Calculations on an In atom (bonded to 5 O; 3.65 Å from the defect) at an O vacancy holding two H (charge 0; as two H on metals; the missing O was bonded to 2 Ga and 2 Zn; nearest metals Ga at 1.8 Å, Zn at 2.1 Å, Ga at 2.7 Å, Zn at 2.7 Å and Zn at 3.6 Å) in low-density amorphous structure of InGaZnO4 at 5.24 grams per cubic centimetre with LAK on r2SCAN geometries (remark: such values missed their lab check, which had only other elements; a learned potential made the glass; includes a lasting rearrangement of the glass) yield a QCC C_Q for In-115 of 171 MHz.
Calculations on an In atom (with a share of the trapped electrons; neighbours O at 2.11, 2.11, 2.35 and 2.43 Å; nearest metal Ga at 2.74 Å; 2.82 Å from the defect) at interstitial H (charge -1; as a hydroxyl; nearest metals In at 2.5 Å, In at 2.7 Å, Zn at 2.7 Å, In at 2.8 Å and Ga at 3.0 Å) in amorphous In-Ga-Zn oxide (In:Ga:Zn = 2:1:1) with DFT (r2SCAN) (remark: such values missed their lab check, which had only other elements; a learned potential made the glass; metals trap two of the electrons, and in HSE06 such forms are almost never as stable as charge +1; includes a lasting rearrangement of the glass) yield a QCC C_Q for In-115 of -366 MHz and an electric field gradient asymmetry parameter of 0.58.